First-principles data

## Sc$_{5}$Bi (Cmmm, no. 65), (100)-oriented surface, 4.5 Å film
HSE06 results
electron work function: 3.3 eV

## ScTiNi$_{4}$Ga$_{2}$ (Amm2, no. 38)
HSE06 results
calculated band gap E$_{g}$: 0.0 eV

## La$_{2}$Zr$_{2}$O$_{5}$Te$_{2}$ (I4/mmm, no. 139)
SevenNet-0 (machine-learned potential) results
bulk modulus B: 73 GPa

## TlSeO2F (P21/m)
SevenNet-0 (machine-learned potential) results
volume: 23 Å^3/atom

## LiCuIn$_{4}$As$_{2}$S$_{4}$ (Pmn2$_{1}$, no. 31)
HSE06 results
calculated band gap E$_{g}$: 1.0 eV

## A15 Mo$_{3}$Ir, Pd substituting for Ir, 1 in 8
PBEsol results
density of states within about 0.4 eV of the Fermi energy: 1.066 states/eV per atom

## Fe$_{2}$CoNi$_{3}$ (Cmmm, no. 65), neutral Co vacancy, 36-atom cell
r2SCAN+rVV10 results
density of states within about 0.4 eV of the Fermi energy: 0.568 states/eV per atom
spin polarisation of the electronic states near the Fermi level: -54.88 %
net spin magnetisation per cell: 56.74 Bohr magnetons
largest local magnetic moment (spin contribution): 3.132 Bohr magnetons

## MgHN (Ama2), (110) surface, 3.5 Å film
HSE06 results
calculated smallest direct gap: 3.107 eV